Computed values

rutile TiO2 with 2 Al for Ti and 1 O vacancy in 16 formula units, lowest arrangement found, (110) film at +1% biaxial strain, space group Cm, the ideal rutile cell's axes a ≤ b / r2SCAN+rVV10 (remark: not checked against measurements; the rutile cell can't hold a distortion that may lower it; for one orientation of the dopants; the cell is polar, so this may be a frozen ferroelectric's response; undoped rutile TiO2 comes out much too soft; includes local shifts around the defects) / polarization estimated from nominal ionic charges: 10.6 μC/cm²
β-phase Ga$_2$O$_3$ (C2/m) doped on O sites to F/(F + O) = 1.67 at.% (9.5×10²⁰ F atoms/cm³), neutral impurity under periodic boundary conditions, site surrounded by 3 Ga (1 being tetrahedral), site-symmetry group m (C$_s$), cell held at the undoped r2SCAN lattice, without spin-orbit coupling / r²SCAN (remark: not checked against measurements; another form is close in energy, and other methods may prefer it) / v$_{doped}$/v$_{undoped}$ (band velocity at the Fermi surface, supercell folding corrected): 1 / band-unfolding weight on the Fermi surface: 98 % / proportion of the band's wavefunction weight on F sites at E = E$_F$: 0.7 % / replaced-atom character of the undoped band at the Fermi surface: 0.9 %
anatase-phase TiO$_2$ with 1 Ga substituted for Ti and 1 H inserted interstitially in a cell of 8 formula units, most stable of the configurations tested, unstressed P1 structure, axes as in ideal anatase with a ≤ b, single-domain constant-strain values at 0 K / LDA (remark: the same calculation in r2SCAN+rVV10 missed its lab check) / lowest principal static dielectric constant: 22.5 / second-largest principal static dielectric constant: 42.5 / maximum static dielectric eigenvalue ε$_{max}$: 45.6
silanol-terminated SiO$_2$(101) in the α-cristobalite structure, α$_{OH}$ = 4.9 OH/nm² (single silanols only), reaction O-HfBr3* + H → O-HfBr2* + HBr (ligand's removal by a hydrogen atom; following O-H* + HfBr4 → O-HfBr3* + HBr; the grafted Hf is bonded to one O and one OH of the surface), lateral cell area of 1.63 nm² / transition-state theory on rev-vdW-DF2//r2SCAN+rVV10 (remark: not checked against measurements; a lower path may exist; the products lie above the transition state) / log rate (base 10, s⁻¹ per free site) with the gas at 1 Torr as the initial state, at 100 °C: -0.8 / log rate (base 10, s⁻¹ per free site) with the gas at 1 Torr as the initial state, at 200 °C: 0.4 / log rate (base 10, s⁻¹ per free site) with the gas at 1 Torr as the initial state, at 300 °C: 1.2 / log rate (base 10, s⁻¹ per free site) with the gas at 1 Torr as the initial state, at 400 °C: 1.8
wurtzite InN (P63mc), Si on N's site / DD-RSH-CAM (remark: this charge state isn't settled) / shortest Si–N bond length, q = +5: 1.70 angstrom / Si off-site displacement, q = +5: 2.68 angstrom / shortest Si–N bond length, q = +4: 1.74 angstrom / Si off-site displacement, q = +4: 3.08 angstrom
beta-silicon nitride, substitutional P on the Si site complexed with a vacant N site ($\mathrm{P_{Si}}$–$\mathrm{Va_{N}}$), charge -1, spin 1/2, on the N site with 3 Si at a mean 1.74 Å, about C1 symmetry, nucleus: Si with 4 N at 1.71 to 1.74 Å, 3.03 Å from the atom with the most spin / HSE (remark: this charge is never the stable one; the isotropic part lacks core polarization) / isotropic part of the ²⁹Si hyperfine tensor: -29.5 MHz / anisotropic HF interaction constant b for ²⁹Si (defined by A∥ = a + 2b): -1.87 MHz
bond scission of adsorbed CH$_3$CH$_2$CHC that gives CH$_3$CHCHC* and H* on rhodium (211) / optB88-vdW//rev-vdW-DF2 (remark: the same calculation in rev-vdW-DF2 missed its lab check) / activation energy from the adsorbed reactant: 0.26 eV
Si$_4$O$_5$N$_2$ on (001) silicon, Si atom (bonded to 3 N at 1.73 to 1.76 Å and 1 Si at 2.38 Å; 1.5 Å from the defect's centre; 2.7 Å into the amorphous Si4O5N2 from the interface) at an O vacancy (charge 0; 1.3 Å into the amorphous Si4O5N2 from the interface) in a stack / PBEsol ΔSCF on HSE06 geometries (remark: atoms' shifts narrowly missed their lab check; one small model of the interface; the frozen core made Si's shifts 12% too large in test molecules) / E$_B$(Si 2p, with defect) − E$_B$(Si 2p, same atom without defect): -0.77 eV / initial-state part of the defect-induced Si 2p BE shift (same atom, with vs. without the defect): -0.28 eV / Si 2p ΔBE, final-state part (with defect minus without, same atom): -0.49 eV
zinc-blende SiGe (F-43m), interstitial H, an ordered alloy, net spin 1 μB at charge 0 and 0 μB at charge -1 / HSE06 + one-dimensional multiphonon theory (remark: one charge is never the lowest (negative U); from an extrapolated curve; near or past the s-wave limit, so it only shows fast capture; depends on where the coupling is taken; such values missed their lab check badly, and real capture can be far faster) / hole capture cross-section σ$_p$ at room temperature via direct multiphonon emission, defect charge q = -1 before capture: 3.2e-13 cm² / hole capture cross-section σ$_p$ at 150 K via direct multiphonon emission, defect charge q = -1 before capture: 4.8e-13 cm² / hole capture cross-section σ$_p$ at 450 K via direct multiphonon emission, defect charge q = -1 before capture: 2.3e-13 cm² / direct multiphonon rate coefficient for hole capture at room temperature into the defect with initial charge q = -1: 5.4e-06 cm³/s / activation energy of the hole capture cross section near 300 K for charge state -1: -0.02 eV
amorphous mixed oxide of indium, gallium and zinc in the atomic proportions 5:1:3, O atom (bonded to 3 In and 1 Zn; 2.96 Å from the defect) (the lower in coupling of 2 such) at an O vacancy holding one H (charge -1; as H on metal; the missing O was bonded to 1 Ga and 2 Zn; nearest metals In at 1.6 Å, In at 1.8 Å, Zn at 1.9 Å, Zn at 3.5 Å and In at 3.6 Å) / r²SCAN (remark: such values missed their lab check; a learned potential made the glass; it may ionize in a larger cell; metals trap two of the electrons, and in HSE06 such forms are almost never as stable as charge +1) / C_Q (e²qQ/h) of ¹⁷O: 0.84 MHz / quadrupolar asymmetry parameter η$_Q$: 0.37
Si(001)-(2×1) with spectator H adatoms and a single Ga atom in the closest equivalent top-layer site without a direct bond to the reaction site, reaction Si2H6(g) → SiH3* + SiH3* (dissociative adsorption) at the two atoms of one dimer (bare Si and bare Si), no H on Ga, 2.36 nm² surface cell / r2SCAN+rVV10 / newly formed Si–Si bond length in the product (shorter of two): 2.33 angstrom / final-state Si–Si bond length for the longer of the two newly formed bonds: 2.34 angstrom
the reaction IrO(CH2CHCHCH2)* → Ir(CH2CHCHCH2)* + O* on Ir(211) / r2SCAN+rVV10//rev-vdW-DF2 (remark: this method puts whole depositions too far uphill) / reaction energy for separately adsorbed reactants and products: -0.71 eV
2H-molybdenum disulfide (P6$_3$/mmc), substitutional O on the S site complexed with a vacant S site ($\mathrm{O_{S}}$–$\mathrm{Va_{S}}$), 2H polytype, at the measured lattice, charge 0, atom: Mo with 1 O at 2.04 Å and 4 S at 2.39 to 2.40 Å, 2.0 Å from the defect / r2SCAN ΔSCF (remark: such values missed their lab check, which had only other elements) / Mo 3d core-level binding energy shift from the defect-free crystal: 0.08 eV / initial-state Mo 3d binding-energy shift with respect to the pristine crystal: 0.17 eV / core-hole screening component of the molybdenum 3d XPS chemical shift vs. the defect-free crystal: -0.09 eV
GeH$_3$ + F channel of gas-phase GeH$_3$F dissociation / CCSD(T)//ωB97X-D3(BJ) (remark: not checked against measurements) / bond dissociation energy D_0: 5.38 eV
Zn in place of one Si atom 4.9 Å below the Ni/Si-terminated NiSi(111) surface, axes b < a < c / rev-vdW-DF2 / signed vertical distance of Zn above the clean slab's top atoms: -4.88 angstrom / Zn displacement from the ideal lattice site: 0.08 angstrom / shortest Zn–Ni distance: 2.41 angstrom / shortest Zn–Si distance: 2.66 angstrom / Bader charge of the zinc atom: 0.28 e / maximum host-atom displacement Δr$_{max}$: 0.18 angstrom
SiFCl + Br channel of gas-phase SiFClBr dissociation / B2GP-PLYP-D3(BJ)//ωB97X-D3(BJ) (remark: not checked against measurements) / bond dissociation energy D_0: 2.07 eV